[DFT (PBEsol)] Ta2Zn4N in P-6: density ρ = 11.15 g/cm3, density of states at the Fermi energy = 0.28 per eV per atom
[r2SCAN+rVV10] NaSr6BiPo6Te2 in Fm-3m: density ρ = 6.19 g/cm3, E_compound − E_competing phases = 19 meV/atom, atomisation energy per atom = 3.67 eV/atom